1. scandium gallium aluminum nitride ScGa3Al2N6 [P2, No. 3]: HSE median energy of the optical transitions 8.400 eV
2. As2 Ba2 Ge1 [P2_1/c, No. 14]: HSEsol median energy of the optical transitions 3.617 eV
3. Hf1 O8 Si1 Ti2 [Cmmm, No. 65]: PBEsol0 median energy of the optical transitions 9.383 eV
4. iridium rhodium phosphide IrRhP4 [Pc, No. 7]: GGA-PBEsol median energy of the optical transitions 3.658 eV, energy of mixing from RhP2 and IrP2 in the P21/c structure -0.637 meV/atom
5. strontium calcium zirconium oxide SrCaZr2O6 [Pmn2_1, No. 31]: MS0 median energy of the optical transitions 8.894 eV
6. strontium tantalum oxide Sr3Ta2O8 [R-3m, No. 166]: GGA-PBEsol median energy of the optical transitions 8.609 eV
7. Li2HfTiRh2Pb2 [P-4m2]: LAK median energy of the optical transitions 2.764 eV, energy of mixing from LiHfRhPb and LiTiRhPb in the F-43m structure 1.974 meV/atom
8. zinc blende boron monophosphide: HSE median energy of the optical transitions 7.235 eV
9. strontium copper chloride SrCuCl4 [I4/mcm, No. 140]: vdW-DF2 (remark: doubtful: so small a gap may close between the k-points) median energy of the optical transitions 7.579 eV
10. wolframite-type scandium orthotantalate [P2/c, No. 13]: HSE median energy of the optical transitions 10.05 eV
11. As1 P1 Rh1 [P2_1/c, No. 14]: r2SCAN0 median energy of the optical transitions 4.613 eV
12. silicon mononitride (SiN) [Pnnm, No. 58]: r2SCAN0 median energy of the optical transitions 10.33 eV
13. strontium bismuth copper sulfide SrBiCuS3 [Cmcm, No. 63]: DD-RSH-CAM median energy of the optical transitions 5.847 eV
14. Al3 Ge1 Nb1 O14 Si1 Sr3 [P3, No. 143]: DD-PBE0 median energy of the optical transitions 13.41 eV
15. As6 Be4 N1 Sb1 Si4 [P1, No. 1]: PBEsol0 median energy of the optical transitions 5.743 eV
16. Pb4Sn4Se2Te3S3 [Pm]: GGA-PBEsol median energy of the optical transitions 1.707 eV, energy of mixing from Pb2Sn2SeTe3 and Pb2Sn2SeS3 in the R3m structure 46.07 meV/atom